Computed values

transition-state theory on rev-vdW-DF2 gives an adsorbed Y monomer on clean θ-TaN(0001) (Ta-terminated) (remark: the same calculation in r2SCAN+rVV10 missed its lab check on barriers; only a scale, as the barrier is under 3 kT) a single-path hopping rate in the most favourable direction at 250 °C of 1.7e+11 s⁻¹ and a single-path hopping rate in the most favourable direction at 400 °C of 2.8e+11 s⁻¹.